DFT-PBEsol predicts that Cu2SeSO8 (space group Amm2) (-1% biaxial strain in the (001) plane) has a lattice constant a of 6.415 Å, a lattice constant b of 5.330 Å, a lattice constant c of 7.940 Å, a density of 4.478 g/cm³, a mean distance to the nearest neighbour of 1.638 Å and a shortest distance from Se to its first shell of neighbours of 1.656 Å. DFT-PBEsol gives FeRu (space group Pm-3m) an elastic Debye temperature of 454.0 K.